Task: estimate the r2SCAN on HSE06 geometries result for a pair made of Mn replacing Ga and B replacing Ga in GaN (gallium nitride) (charge +1, spin 3/2, about C1 symmetry, nucleus: B with 4 N at 1.65 to 1.67 Å, part of the defect, 3.15 Å from the atom with the most spin) (remark: in a test radical the isotropic part was over 25% off the all-electron value).
Answer: isotropic ¹¹B hyperfine coupling a 6.12 MHz and axial ¹¹B hyperfine coupling b (A∥ = a + 2b) 1.03 MHz